reaction WCl5(g) + 5/2 H2(g) → W(s) + 5 HCl(g) by optB88-vdW//rev-vdW-DF2 (remark: this method missed its lab check, putting depositions too far uphill) -> electronic energy of reaction 1.07 eV, ΔrG at 200 °C, pi = 1 bar for every gas 0.07 eV, ΔrG at 300 °C, pi = 1 bar for every gas -0.14 eV, ΔrG at 400 °C, pi = 1 bar for every gas -0.35 eV
hydroxylated m-HfO2(-111) slab with 2.3 singly coordinated and 2.3 bridge-bonded OH groups per nm² of surface, surface Hf atom (bonded to 6 O, and to Cl of the adsorbate; 1.9 Å below the adsorbate-free surface's top heavy atom; one of 2 alike) beside reacted PCl3 (split into Cl2P (on Hf and O) and Cl (on Hf)), coverage 0.76 per nm² by HSE06 ΔSCF on r2SCAN+rVV10 geometries (remark: its lab check passed, but had no case like this; its calibration, in a metal, may not carry over; other products may be lower; less sure for a transition metal in a compound) -> Hf 4f7/2 BE (vs. E_vac of the adsorbate-free surface, one-point calibration to experiment) 21.33 eV
reaction AlH3(N(CH3)3)* → AlH2(N(CH3)3)* + H* on Al-terminated θ-CuAl2(001) precovered with 2.2 hfac per nm², 1.83 nm² cell, hfac: hexafluoroacetylacetonate by harmonic transition-state theory on rev-vdW-DF2 (remark: this method missed its lab check on clean surfaces' barriers; the surface itself rearranges; the layer rearranges into a lower form than its reference; the layer has a lower arrangement that the search missed; counts from the reactant's rearranged layer; the top may be too high, as its layer is in a higher form than the reactant's; the search may have missed a lower arrangement of the layer; may be too fast, as any rise to the separated fragments isn't counted) -> log10 of the forward rate constant in s⁻¹ at 200 °C 9.3, log10 of the forward rate constant in s⁻¹ at 300 °C 10.1, log10 of the forward rate constant in s⁻¹ at 400 °C 10.8
a-InGaZnO4 (low density, 5.53 g/cc), random O atom, defect-free by r2SCAN with half a core hole (remark: such values missed their lab check; a learned potential made the glass) -> ⟨E_onset⟩ of the O K edge (mean of 64 sites, σ_abs = 0.25 Mb, broadening 1 eV, aligned to exp. ZnO peak) 532.03 eV, photon energy at which the O K-edge absorption cross-section rises to 0.25 Mb (lowest of 64 sites, 1 eV broadening, calibrated on the experimental ZnO peak) 530.55 eV, upper end of the range of oxygen K-edge onsets across 64 sites (defined at 0.25 Mb, 1 eV spectral broadening, energy axis calibrated with the measured ZnO peak) 533.04 eV, site-to-site variation in the oxygen K-edge onset (1σ, 64 sites) 0.51 eV, ⟨E_onset⟩ of O K-edge XAS over the 5 sites bound to 2 Ga and 1 Zn (σ = 0.25 Mb, 1 eV smearing, energy scale set by the measured ZnO peak) 532.56 eV, ⟨E_onset⟩ of O K-edge XAS over the 5 sites bound to 1 Ga and 2 Zn (σ = 0.25 Mb, 1 eV smearing, energy scale set by the measured ZnO peak) 532.35 eV
SH/H-terminated Ge(100)-(2×1) (one of each per dimer, all SH on the same side of the dimer row), band of the symmetric C-H stretch of CH3 bonded to Si (3 modes per cell) at the reacting site after the step S-H* + SiMe3(NMe2) → S-SiMe3* + HNMe2, 1.3 nm² cell by rev-vdW-DF2 (remark: the product may have lower forms) -> d_avg of the bonds involved in the stretching mode 1.103 Å
gas-phase protolysis Pt(acac)2 + HN(CH3)2 → Pt(N(CH3)2)(acac) + Hacac, Hacac: acetylacetone (enol), acac: acetylacetonate by ωB97X-D3(BJ) -> ΔS‡(298 K, 1 bar) relative to separated reactants on the singlet surface -158.7 J/(mol K), ZPVE term in the enthalpy barrier for the singlet channel with respect to infinitely separated reactants -4.3 kJ/mol
lone Ni adatom on bare wurtzite ZnO(10-10) by transition-state theory on r2SCAN+rVV10 (remark: this method missed its lab check on barriers; the adatom is metastable, as it's lower once it enters or rearranges the surface) -> surface-diffusion hop rate per path, lowest-barrier direction, 25 °C 2.1e+07 s⁻¹, surface-diffusion hop rate per path, lowest-barrier direction, 100 °C 2.4e+08 s⁻¹, surface-diffusion hop rate per path, lowest-barrier direction, 250 °C 4e+09 s⁻¹, surface-diffusion hop rate per path, lowest-barrier direction, 400 °C 1.9e+10 s⁻¹
Al(C2H5)I* on Al/Cu-terminated η2-CuAl(001), Miller indices in the b < c < a setting by rev-vdW-DF2 -> d_Al–I of the adsorbed species 2.71 Å
amorphous In-Ga oxide (In:Ga = 1:2), O atom (neighbours Ga at 1.80 Å (which has 4 O), In at 2.02 Å (6 O), In at 2.22 Å (7 O)), defect-free, quenched sample 7 by HSE06 ΔSCF on r2SCAN geometries (remark: not checked against measurements; a learned potential made the glass) -> O 1s XPS binding energy shift vs. the mean over O atoms in the defect-free film -0.73 eV
α-Al2O3 (space group R-3c), gallium-germanium pair (Ga(Al)–Ge(Al)), charge +1, atom: Ge with 6 O at 1.86 to 1.95 Å, part of the defect by DFT (r2SCAN) -> ground-state Bader charge of Ge 2.52 e
bare Co(0001), C atom (bonded to 3 H and C; 3.8 Å above the adsorbate-free surface's top heavy atom) of intact adsorbed AlEt3, coverage 1.19 per nm² by r2SCAN ΔSCF on r2SCAN+rVV10 geometries (remark: not checked against measurements; partly dissociated, with a bond stretched by over 18%; at best metastable, as a reacted form is lower; the hole is probably overscreened in this small cell) -> core-level C 1s binding-energy shift (relative to C bonded to 3 H and C in gaseous AlEt3, after adding the adsorbate-free surface's work function) -0.91 eV, final-state (screening) part of the C 1s shift (relative to C bonded to 3 H and C in gaseous AlEt3, after adding the adsorbate-free surface's work function) -1.76 eV
a-In2O3, H atom (of a hydroxyl; nearest O at 0.969 and 2.34 Å; its O has In at 2.35 Å (which has 7 O), In at 2.43 Å (5 O), In at 2.46 Å (5 O)) at interstitial H (charge -1; as a hydroxyl; nearest metals In at 2.6 Å, In at 2.7 Å, In at 2.8 Å, In at 2.8 Å and In at 2.9 Å) by LAK on r2SCAN geometries (remark: such values missed their lab check, which had only other elements; a learned potential made the glass; metals trap two of the electrons, and in HSE06 such forms are almost never as stable as charge +1; includes a lasting rearrangement of the glass) -> ²H C_Q 0.298 MHz, ηQ 0.03